Calculated properties

## MgO3Sn2 in P21/m, No. 11, uniaxial strain ∥ [010]: +2.4%
PBE+D3(BJ) results
energy relative to the unstrained cell: 1.447 meV/atom
uniaxial stress, positive in tension: 1.252 GPa

## MoN2W in Pmc21, No. 26, under biaxial strain of -1.6% in the (010) plane
PBEsol results
theoretical band gap: 0.0 eV

## C2CdSnTi4 in P-6m2, No. 187, (0001)-plane biaxial strain: +2.4%, cell clamped out of plane
PET-OMAD-S (machine-learned potential) results
energy relative to the unstrained cell: 15.63 meV/atom
mean in-plane stress, positive in tension: 6.829 GPa

## Ga3InS2Se2 in P3m1, No. 156, (0001)-plane biaxial strain: -2.25%, cell clamped out of plane
PBE+D4 results
theoretical smallest direct gap: 1.359 eV

## InGaSSe in P-6m2
PBE+D3(BJ) results
lowest optical phonon at the zone centre (negative if imaginary): 20.11 cm⁻¹

## MgZnO2 in F-43m
PBE results
theoretical band gap: 1.8 eV
expt.: Mg0.5Zn0.5O (alloy): band gap 4.5 eV (film)

## In3Ga3S2Se4 in Cm, -2% uniaxial strain along [100]
HSE06@PBE results
theoretical smallest direct gap: 1.294 eV

## VTeF2 in P4/mmm, on the lattice of TaTeF2
PBEsol results
net moment: 0.3 μB/atom